First-principles data

| Crystal | Space group | Case | Theory | Result |
|---|---|---|---|---|
| SnTe4Zr | P2/m | two-dimensional (2D) nanosheet, layer count 1 | optB88-vdW | E_vac − EF 5.23 eV |
| Al2As2GaP | I-4m2 | - | MACE-MPA-0 (machine-learned potential) | enthalpy of formation -0.48 eV atom⁻¹ |
| (10-10)-oriented AlCu surface | R-3m | t_film = 4.8 Å | DFT (PBEsol) | E_vac − EF 4.49 eV |
| chalcopyrite CuAlS2 | I-42d | (110) surface, 5.7 Å film | DFT (PBE) | electron affinity (EA) 4.57 eV |